{"formula": "acetic acid adsorbed on fluorinated wurtzite ZnO(0001), with 5.6 bridging F per nm²", "case": "non-dissociative adsorption, θ = 0.92 nm⁻²", "xc": "RPBE-D3//r²SCAN+rVV10", "remark": "not checked against measurements; the slab has an unscreened polarization field; at best metastable, as a reacted form is lower in r2SCAN+rVV10", "binding energy to the surface (negative if bound) [eV]": -1.28}
{"formula": "TaF5 adsorbed on Cl-precovered (7.9 nm⁻²) Si-terminated TaSi2(10-12)", "case": "surface cell area 1.53 nm²", "xc": "rev-vdW-DF2", "remark": "this method missed its lab check on clean surfaces; the surface itself rearranges; the layer rearranges into a lower form than its reference; may include a further rebuilding of the surface", "ΔE_ads (negative for stable adsorption) [eV]": -0.44}
{"formula": "SiF3N(CH3)2* on Si/Ti-terminated Ti5Si3(0001)", "xc": "r²SCAN+rVV10//rev-vdW-DF2", "remark": "the same calculation in rev-vdW-DF2 missed its lab check; run without spin, with rev-vdW-DF2's change with spin added; the program warned about an electronic state", "ΔE_ads (negative for stable adsorption) [eV]": -2.28, "formation energy referenced to gas-phase CH4, NH3, SiH4, HF and H2 [eV]": -4.94}
{"formula": "GaMe3 adsorbed on bare zinc-blende ZnS(110)", "case": "coverage 0.82 per nm², intact", "xc": "ωB97M-V//r²SCAN+rVV10", "remark": "the same calculation in r2SCAN+rVV10 missed its lab check", "binding energy to the surface (negative if bound) [eV]": -0.99}